DFT results

## BeCdPb2P4 (I-4)
r2SCAN results
remark: without LO-TO splitting
top zone-centre optical mode: 529 cm^-1

## Tl3ClBr2 (P-3m1, #164)
PBEsol results
static dielectric constant κ: 19.3